Calculated properties

1. hcp titanium, +2.4% biaxial strain in the (0001) plane, other dimensions held: LDA density of states N(E) averaged over approximately EF ± 0.2 eV 1.097 states/eV per atom, elastic strain energy 16.38 meV/atom, half-trace of the in-plane stress tensor (compression negative) 6.365 GPa
2. Hf₃ZrO₈ (No. 115): PBE0@PBE calculated energy gap 7.05 eV
3. Cu₃Co (No. 44): MACE-MPA-0 (machine-learned potential) volume per atom 11.7 A^3/atom
4. NaInCl4 (R-3m), at 1.5 GPa: PET-MAD-S 1.6 (machine-learned potential) volume per atom 23.1 A^3/atom
5. SnSiO₄ (No. 5): PBE volume per atom 18.3 A^3/atom
6. CdSiN₂ (No. 160), +1% biaxial strain in the (0001) plane: r2SCAN volume per atom 12.4 A^3/atom
7. Sn₃Ge₇ (No. 160): PBE volume per atom 27.6 A^3/atom
8. Ca₃HfTiO₇ (No. 107): PBEsol hole effective mass (harmonic mean over directions) 1.326 m_e